Simulation summary

Calculations on an O atom (bonded to 1 In, 2 Ga and 1 Zn at 1.85 to 2.40 Å) in glassy InGaZnO4 (pristine, quenched model 1) with r2SCAN with semicore states (remark: such values missed their lab check; a learned potential made the glass) yield an oxygen-17 quadrupolar coupling C_Q of 3.99 MHz.